Simulation summary

According to PBEsol on r2SCAN+rVV10 geometries, a superlattice of alternating (110) layers of perovskite SrTiO3 and SrZrO3 (3/1 stacking of cation planes, fully relaxed cell, P21 symmetry, pseudocubic setting a ≤ b) (remark: not checked against measurements) has a mean Z*aa(Sr) of 2.48 e, an avg. Sr Born effective charge (BEC, bb component) of 2.60 e, an average Born effective charge of Sr along the c axis of 2.53 e, a mean Z*aa(Ti) of 6.68 e, an avg. Ti Born effective charge (BEC, bb component) of 6.72 e and an average Born effective charge of Ti along the c axis of 5.94 e.
At the PBEsol on r2SCAN+rVV10 geometries level, perovskite SrHfO3 with 1 Ge for Hf in 8 formula units (stress-free, space group R-3, pseudocubic axes a ≤ b ≤ c) (remark: not checked against measurements; functionals give different space groups) shows a mean Z*aa(Sr) of 2.53 e, an avg. Sr Born effective charge (BEC, bb component) of 2.53 e, an average Born effective charge of Sr along the c axis of 2.53 e, a mean Z*aa(Hf) of 5.68 e, an avg. Hf Born effective charge (BEC, bb component) of 5.68 e and an average Born effective charge of Hf along the c axis of 5.68 e.
According to PBEsol on r2SCAN+rVV10 geometries, (Bi, Li) co-doped SrZrO3 perovskite (1 Bi and 1 Li on Sr sites per 8 f.u.) (most stable configuration found, stress-free, Pm symmetry, pseudocubic setting (a ≤ b ≤ c)) (remark: not checked against measurements) has a mean Z*aa(Sr) of 2.43 e, an avg. Sr Born effective charge (BEC, bb component) of 2.51 e, an average Born effective charge of Sr along the c axis of 2.56 e, a mean Z*aa(Li) of 1.19 e, an avg. Li Born effective charge (BEC, bb component) of 1.26 e and an average Born effective charge of Li along the c axis of 1.02 e.